Computed values

CsRbLiRhBr₆ in P3m1
functional: WC
E_form: -1.36 eV per atom

Zr4SiGe in I422
functional: DFT (LDA)
atomic volume: 18.7 Å³/atom

CsTlBa₂Br₆ in R3
functional: AM05
computed smallest valence-to-conduction band gap at the same k-point: 4.426 eV

Hf₂Pd₃Ag in P4mm
functional: MACE-MPA-0 (machine-learned potential)
lowest optical phonon frequency at Γ (imaginary shown as negative): 70.84 cm^-1

ordered In₀.₂₅Al₀.₇₅P in Pmm2
functional: DFT-PBEsol
remark: without LO-TO splitting
highest phonon wavenumber at q = 0 (without LO–TO splitting): 438 cm^-1

PdAgO₂ in Pmmm, biaxial ε∥ = +2%, (001) plane
functional: hybrid DFT (HSE06)
atomic volume: 13.9 Å³/atom

Ag2Ga2S3Te in C2, +0.75% biaxial strain in the (010) plane
functional: OFR2
strain energy: 0.363 meV/atom
average in-plane normal stress (+ tensile, − compressive): 0.436 GPa

CdHgSTe in Pm
functional: DFT (r2SCAN)
crystallographic density Dx: 6.476 g/cm³
average nearest-neighbor distance ⟨dNN⟩: 2.640 Å
cell length a: 6.195 Å
cell length b: 4.426 Å
c: 8.840 Å
lattice angle β of the conventional cell: 90.15 deg

YInGa in P3m1, at the lattice parameters of LaInGa
functional: DFT-PBEsol
average nearest-neighbor distance ⟨dNN⟩: 2.838 Å
average distance from the Y site to its 12 nearest neighbors: 3.417 Å

ordered In₀.₈Ga₀.₂P₀.₆Sb₀.₄ in R3m, biaxial ε∥ = +1.6%, (112̄0) plane
functional: PET-OMAD-S (machine-learned potential)
remark: without LO-TO splitting
highest phonon wavenumber at q = 0 (without LO–TO splitting): 305 cm^-1

ordered Ga₀.₂₅Al₀.₇₅P₀.₅As₀.₅ in Pmm2, at 4.5 gigapascals
functional: rVV10
computed bandgap: 1.38 eV

LiZnSn in F4̄3m
functional: PET-OMAD-S (machine-learned potential)
E_form: -0.03 eV per atom

ordered Sc₀.₅In₀.₅N in R3̄m, at 9 gigapascals
functional: hybrid DFT (HSE06)
computed smallest valence-to-conduction band gap at the same k-point: 4.042 eV

V2Os in P-3m1
functional: DFT-PBEsol
remark: without LO-TO splitting
highest phonon wavenumber at q = 0 (without LO–TO splitting): 305 cm^-1

Al3Y2GaN6 in P-6m2
functional: SCAN
remark: doubtful: it includes the strain energy of another functional's geometry
E_form: -1.13 eV per atom

ordered Mg₀.₂₅Hg₀.₂₅Zn₀.₅Te in I4̄2m
functional: DFT-PBEsol
remark: doubtful
εs: 12.6